First-principles data

Task: estimate the rev-vdW-DF2//r2SCAN+rVV10 result for the reaction HF(g) → HF(surface, split or whole) on Si(110) bearing one H per top Si atom, following adsorption of 1.6 HF per nm² (1.25 nm² surface cell) (remark: r2SCAN+rVV10 missed its lab check on metals; a rebuilt layer, which a real surface needn't reach).
Answer: mean energy of reaction for building up this coverage from zero -0.90 eV and mean reaction energy between 0.8 nm⁻² and this coverage -1.13 eV